Calculated properties

Q: What does DD-r2SCAN give for the S_{O}-v_{Ga} complex in monoclinic Ga2O3 (Ga site: 4-fold O coordination, mean distance 1.84 Å, O site: 3-fold Ga coordination, mean distance 1.91 Å, net moment 0 μB (q = -1) and 1 μB (q = -2), metastable geometry for q = -1) (remark: the same atoms are lower as another defect; a lower electronic state was found; one charge is never the lowest (negative U); one vibration describes it poorly; other motions may carry the capture; the host also self-traps holes; from an extrapolated curve; such barriers missed their lab check, and real ones can be far lower)?
A: The Eb (Marcus), hole capture, q = -2 is 0.01 eV.

Q: What does r2SCAN on r2SCAN+rVV10 geometries give for an O atom (in a molecule with no bond to the surface; bonded to C and Hf; O-C 1.42 Å, O-Hf 1.91 Å) of intact adsorbed Hf(OtBu)4 on β-Si3N4(0001) with 6.0 NH2 and 6.0 NH per nm² (coverage 0.67 per nm²)?
A: The ground-state QTAIM charge of O is -1.23 e, the Bader charge on core-ionised O, counting the hole's positive charge is -0.71 e and the screening electrons gained by the adsorbate with the core hole (Bader count, which overstates charge transfer) is 0.05.

Task: estimate the G0W0@ωB97X-D3(BJ)//ωB97X-D3(BJ) result for gaseous GaMe2(hfac) (name: (hexafluoroacetylacetonato)dimethylgallium) (remark: not checked against measurements).
Answer: ionization energy of occupied level 2, counted from the highest, degenerate levels grouped 10.8 eV, ionization energy of occupied level 3, counted from the highest, degenerate levels grouped 11.5 eV, ionization energy of occupied level 4, counted from the highest, degenerate levels grouped 11.8 eV, ionization energy of occupied level 5, counted from the highest, degenerate levels grouped 13.4 eV, ionization energy of occupied level 6, counted from the highest, degenerate levels grouped 14.1 eV and ionization energy of occupied level 7, counted from the highest, degenerate levels grouped 14.4 eV

Q: What does rev-vdW-DF2//r2SCAN+rVV10 give for the reaction Sn(NH3)2* + 4 F* → Sn vacancy + SnF4(NH3)2(g) at a top Sn atom (originally bonded to 5 O and 1 F) on fluorinated rutile SnO2(110), with 9.3 F per nm² (1.29 nm² cell) (remark: not checked against measurements; a state may be metastable; sensitive to the slab's thickness)?
A: The ΔE_des of the etch product is 2.91 eV.

Task: estimate the RPBE + transition-state theory with a kT/h prefactor result for a regular Ge–O bond in the interfacial region of Al2O3 on Ge(001) (0.1 Å into the amorphous Al2O3 from interface 1, the upper (001) face of Ge against Al2O3, total charge 0, reaction: Ge-O + H2 → Ge-H + H-O) (remark: one path at one site in one model; not checked against measurements).
Answer: lg(kf/s⁻¹), ZPE-corrected, at 125 °C -0.1, lg(kf/s⁻¹), ZPE-corrected, at 400 °C 5.5, log10 of the reverse-reaction rate per second with zero-point vibrational energy correction, 125 °C 8.4 and log10 of the reverse-reaction rate per second with zero-point vibrational energy correction, 400 °C 10.5

Q: What does rev-vdW-DF2 give for WS2 [P63/mmc] (2H structure, tensile strain applied along [10-10], other strain components free to relax) (remark: not checked against measurements)?
A: The nominal tensile strain at the stress maximum is 27.5 %.

Task: estimate the DFT (r2SCAN) result for NbN [Fm-3m] (stretched along [111] with all other stress components relaxed to a constant 8 GPa hydrostatic pressure, stress and strain in excess of their hydrostatic values) (remark: in r2SCAN the structure is unstable, or nearly so, even before it's strained).
Answer: volumetric strain at a tensile strain of 40% 15.9 %, volumetric strain at a tensile strain of 42.5% 17.6 %, volumetric strain at a tensile strain of 45% 19.4 %, volumetric strain at a tensile strain of 47.5% 21.0 %, volumetric strain at a tensile strain of 50% 22.5 % and volumetric strain at a tensile strain of 52.5% 24.2 %

Q: What does DFT (PBEsol) give for the band of the antisymmetric deformation of CH3 bonded to Ga (4 modes per cell) at the reacting site after the step O-SiMe3* + GaMe3 → O-GaMe2* + SiMe4 (earlier: SiMe3(NMe2) binds at O-H and loses NMe2 as HNMe2) on (101) surface of α-cristobalite SiO2 with 4.9 Q³ silanols/nm² (cell area 1.6 nm²) (remark: not checked against measurements; the product may have lower forms; rough, from few k-points)?
A: The IR intensity per cell summed over both in-plane directions is 12 km/mol.

Task: estimate the harmonic transition-state theory on optB88-vdW//rev-vdW-DF2 result for CH3CCH(ads) → CH3CC(ads) + H(ads) on RuAl(110) with mixed Al/Ru termination (remark: the same calculation in rev-vdW-DF2 missed its lab check on barriers).
Answer: log10(kf/s⁻¹) at 200 °C 4.2, log10(kf/s⁻¹) at 300 °C 6.0, log10(kf/s⁻¹) at 400 °C 7.4, base-10 logarithm of the per-site reverse rate constant in s⁻¹ at 300 °C and unit coverages 7.3 and base-10 logarithm of the reactive sticking coefficient at 300 °C 0.0

Q: What does r2SCAN+rVV10 give for an F atom (bonded to Si) of intact adsorbed SiF2 on adsorbate-free Mo (110) facet (coverage 0.89 × 10¹⁴ cm⁻²)?
A: The bond length d(F-Si) is 1.59 Å and the height above the topmost non-hydrogen atom of the adsorbate-free surface is 3.5 Å.

Task: estimate the r2SCAN+rVV10 result for the H interstitial near the amorphous HfO2/monolayer WSe2 interface (0.3 Å on the monolayer WSe2 side of interface 1, bonded to 1 oxygen at charge +1 but to 1 hafnium at charge -1) (remark: one site in one model; one charge is only metastable; the same calculation in HSE06 missed its lab check).
Answer: +1/0 transition energy above the valence-band top of single-layer WSe2 2.73 eV and 0/-1 transition energy above the valence-band top of single-layer WSe2 -0.09 eV

Task: estimate the DFT (r2SCAN) result for the point defect Ti_{La} in A-La2O3 (spin state with total moment 0 μB for defect charge -1 and 1 μB for defect charge -2) (remark: the spin is unsure; a lower electronic state was found; such energies were too low in their lab check).
Answer: vertical photoionization energy for electron emission from charge state -2 1.01 eV

Task: estimate the optB88-vdW on rev-vdW-DF2 geometries result for an ordered monolayer of the carboxylic acid C13H10O2 (R-COOH → RCOO* + ½ H2, R = biphenyl-4-yl) on Ta(110) (clean surface) (remark: not checked against measurements; a small difference, which magnifies errors; at one density or more, a carboxylate has bent over, and binds through its carbon too).
Answer: differential reaction energy per molecule from 3.72 to 4.35 molecules/nm² (negative = favorable) -3.9 eV and differential reaction energy per molecule from 4.35 to 5.21 molecules/nm² (negative = favorable) -1.0 eV

Task: estimate the HSE06 on r2SCAN geometries result for an O atom (bonded to 2 In and 1 Ga at 1.97 to 2.17 Å) in amorphous In-Ga oxide (In:Ga = 3:1) (defect-free, quenched sample 7) (remark: such values missed their lab check; a learned potential made the glass).
Answer: ¹⁷O quadrupolar coupling constant C_Q 4.84 MHz

Q: What does rev-vdW-DF2//r2SCAN+rVV10 give for the reaction Zr(NMe3)* + 4 F* → ZrF4(NMe3)(g) at the added Zr atom (originally bonded to 6 F) on β-ZrF4(100) decorated with a single ZrF4 unit (1.54 nm² surface cell) (remark: not checked against measurements)?
A: The ΔE_des of the etch product is 1.64 eV.

Q: What does r2SCAN on HSE06 geometries give for the point defect Ru_{Zr} in monoclinic ZrO2 (charge -3, spin 1/2, about C1 symmetry, nucleus: O with 2 Zr at 1.92 to 2.00 Å, 2.89 Å from the atom with the most spin) (remark: this charge is never the stable one; the sign means little, as η is near 1)?
A: The ¹⁷O quadrupole coupling constant is 1.27 MHz.

Task: estimate the DFT (PBEsol) result for Ni at the Σ9 (111)/(-1-15)[1-10] asymmetric tilt grain boundary in fcc Cu (GB solute coverage = 1.0 atoms nm⁻²) (remark: the same calculation in r2SCAN missed its lab check; a lower structure may exist; the solute's site lies off the boundary plane).
Answer: lowest segregation energy E_seg,min with respect to the most stable solute site in bulk Cu (negative if bound) 0.00 eV

Q: What does LC-ωPBE-D3(BJ)/SMD//B3LYP-D4 give for the cleavage of the Zr–O bond by aqueous OH⁻ in the Zr(OH)F2-OZr(OH)3 cluster model of ZrO2 (3 extra explicit H2O, [etchant] = 1 M, hydrolysis pathway) (remark: this method missed its lab check; includes the metal's uptake of water; the metal may hold too few waters; forms with a further bridge, which can be much lower, were left out)?
A: The ΔGRC relative to isolated reactants (T = 25 °C) is -141.5 kJ/mol, the transition-state Gibbs energy with respect to the separated reactants (Zr–O scission, 25 °C) is -79.7 kJ/mol and the Gibbs free energy of the product complex relative to the separated reactants at 25 °C is -95.7 kJ/mol.

Task: estimate the PW6B95-D3(BJ)//ωB97X-D3(BJ) result for the gas-phase insertion WO2Cl2 + GeH2 → WO2(GeH2Cl)Cl (remark: the same calculation in ωB97M-V missed its lab check on transition metals' reaction enthalpies).
Answer: H(products) − H(reactants) at 298 K -124.9 kJ/mol

Q: What does DFT (r2SCAN) give for the N_{i}-v_{Al} complex in Al3Os2 [I4/mmm] (Al(2a) vacancy) (remark: not checked against measurements; a lower pair with a displaced host atom isn't counted; only metastable, as the same atoms are lower as a pair)?
A: The relative formation energy of N (most stable site = 0) under extreme Os-rich conditions, at which a native defect forms at no energy cost is 2.77 eV, the relative formation energy of N (most stable site = 0) under extreme Al-rich conditions, at which a native defect forms at no energy cost is 3.83 eV and the formation energy above that of the most favorable N site, for chemical potentials at the middle of their allowed range is 3.30 eV.

Task: estimate the r2SCAN molecular dynamics result for the recoil ejection of HfF5 from the surface of rearranged form of fluorinated monoclinic HfO2(-111), with F, then modified (O replaced by 2 F: 1.5 per nm²) (HfF5 (bridging ligands included) given a 13.84 eV kick normal to and out of the surface, 2 Hf-O, 1 Hf-F and 5 F-Hf bonds to the surface, Hf lying 3.77 Å below the top atom, 1.31 nm² lateral cell, 0 K, one MD run) (remark: may be off, as the trajectory didn't conserve energy well).
Answer: potential energy gained by the system at time 16.65 fs 1.57 eV, potential energy gained by the system at time 36.7 fs 3.13 eV, potential energy gained by the system at time 59.79 fs 5.08 eV, potential energy gained by the system at time 86.22 fs 7.59 eV, potential energy gained by the system at time 116.65 fs 8.25 eV and potential energy gained by the system at time 142.63 fs 8.17 eV

Task: estimate the r2SCAN on HSE06 geometries result for the Y_{Al}-v_{Al} complex in corundum (Al2O3) (charge 0, spin 1/2, about C1 symmetry, nucleus: Al with 6 O at 1.82 to 2.00 Å, 1.87 Å from the atom with the most spin) (remark: a lower, rearranged state exists).
Answer: aluminum-27 nuclear quadrupole coupling eQV_zz/h -2.33 MHz and local spin population from Voronoi analysis -0.007 electrons

Task: estimate the r2SCAN+rVV10 result for zinc blende GaN with Zn on 12.5% of the cation sites and Ge on 12.5% of the cation sites (stress-free, one quasi-random Ga36Zn6Ge6N48 cell) (remark: not checked against measurements).
Answer: energy relative to the wurtzite phase -20.9 meV per formula unit

Q: What does DFT (r2SCAN) give for In migration by the vacancy mechanism in CaF2 [Fm-3m] (path: the lowest for long-range travel, on Ca's site, paired with a vacancy of Ca, charge -1) (remark: a rival form or path lies close; not checked against measurements)?
A: The migration energy Em at ΔV/V0 = -1.5% (hydrostatic) is 2.627 eV, the migration energy Em at ΔV/V0 = +1.5% (hydrostatic) is 2.326 eV, the minimum hopping barrier among orientations at ε_biaxial = -2% in the (001) plane is 2.609 eV, the minimum hopping barrier among orientations at ε_biaxial = +2% in the (001) plane is 2.117 eV, the activation energy for migration in the most favorable orientation, uniaxially stressed along [110] to -1% strain is 2.443 eV and the activation energy for migration in the most favorable orientation, uniaxially stressed along [110] to +1% strain is 2.407 eV.

Q: What does DFT (r2SCAN) give for O-deficient site (V_O) with added H close to the a-HfO2/a-InGaZnO4 interface (at a depth of 2.0 Å in amorphous InGaZnO4 from interface 2) (remark: one site in one model; one charge is only metastable; the glass itself may hold the carrier; the passivant doesn't stay bonded at the defect; includes a wider rearrangement of the stack; its depth differs with its charge; the same calculation in HSE06 missed its lab check)?
A: The ε(+3/+2) − E_VBM, a-InGaZnO4 is 2.47 eV and the ε(+3/+1) − E_VBM, a-InGaZnO4 is 1.90 eV.

Q: What does DFT (r2SCAN) give for an In atom (bonded to 6 O at 2.08 to 2.34 Å) in a-In–Ga–Zn–O with cation ratio In:Ga:Zn = 10:1:1 (quenched sample no. 6, free of defects) (remark: such values missed their lab check, which had only other elements; a learned potential made the glass)?
A: The nuclear quadrupole interaction constant C_Q(¹¹⁵In) is -219 MHz and the quadrupolar asymmetry parameter ηQ is 0.70.

Q: What does r2SCAN+rVV10 give for one cadmium atom on an unsupported 1T-HfSe2 monolayer with two selenium vacancies, one on each side, at the closest possible distance (in its most strongly bound position)?
A: The d⊥ from the sheet mid-plane is 1.87 Å, the net Bader charge of Cd is -0.01 e and the minimum Cd–Hf separation is 3.09 Å.

Task: estimate the DLPNO-CCSD(T)/CBS//B3LYP-D4 plus ωB97M-V/SMD solvation result for the HF-assisted hydrolysis of the Si–F bond in Si(OH)F2-F in aqueous solution (associative pathway, 3 additional explicit waters, etchant concentration 1 mol/L) (remark: this method missed its lab check).
Answer: ΔGRC relative to isolated reactants (T = 25 °C) 24.2 kJ/mol and Gibbs free energy change at 25 °C from the separated reactants to transition state 1 (Si-O bond-forming step) 38.7 kJ/mol

Task: estimate the harmonic transition-state theory on RPBE//rev-vdW-DF2 result for the surface reaction CH2CHCHCH(ads) + O(ads) → CH2CHCCH(ads) + OH(ads) on Rh(100).
Answer: log10 of the forward rate constant in site⁻¹ s⁻¹ at 200 °C and unit coverages 0.5, log10 of the forward rate constant in site⁻¹ s⁻¹ at 300 °C and unit coverages 2.6, log10 of the forward rate constant in site⁻¹ s⁻¹ at 400 °C and unit coverages 4.2 and base-10 logarithm of the per-site reverse rate constant in s⁻¹ at 300 °C and unit coverages -0.8

Q: What does ωB97M-V/C-PCM//B3LYP-D4 give for the aqueous HO2⁻ etch step that breaks the Si-N bond of the SiCN model cluster Si(CH3)3-NHSiH3 but not the etchant's O-O bond (with 3 extra water molecules treated explicitly, 1 mol L⁻¹ etchant, direct pathway involving no adduct) (remark: this method missed its lab check)?
A: The ΔGRC relative to isolated reactants (T = 25 °C) is 34.3 kJ/mol, the transition-state free energy relative to infinitely separated reactants at 25 °C (Si–O bond forms as Si–N bond breaks, with H transfer) is 84.3 kJ/mol and the Gibbs free energy of the product complex relative to the separated reactants at 25 °C is -3.1 kJ/mol.

Q: What does DD-PBE0 on HSE06 geometries give for the Be_{Al}-Ca_{Al} complex in AlN (charge -1, spin 1/2, about C1 symmetry, nucleus: Ca with 5 N at 2.18 to 2.92 Å, part of the defect, 2.21 Å from the atom with the most spin) (remark: the isotropic part lacks core polarization)?
A: The ⁴³Ca Fermi contact coupling is -25.1 MHz and the anisotropic ⁴³Ca hyperfine constant b (A∥ = a + 2b) is -7.76 MHz.

Task: estimate the ωB97M-V/SMD//B3LYP-D4 with no outer waters result for the aqueous [TiCl3(OH)2(H2O)]²⁻ ion (distorted octahedral, S = 1/2).
Answer: WBI_min(Ti–Cl) 0.28, max. WBI(Ti–Cl) 0.54, lowest Ti–OH WBI 0.74, max. WBI(Ti–OH) 0.75 and Wiberg index of the titanium–water bond 0.16